First-principles data

Li dissolved in cubic zirconium nitride (ZrN) (#225) (rich limits from the elemental reference phases or the onset of spontaneous vacancy formation, neglecting secondary compound phases) was studied in PBEsol on r2SCAN geometries (remark: the same calculation in r2SCAN missed its lab check), where its activation energy for Zr-vacancy-mediated diffusion at equilibrium under Zr-rich conditions, referenced to the most stable site equals 6.46 eV and its Q (V_Zr mechanism, equilibrium, N-rich, from the most stable site) equals 3.49 eV.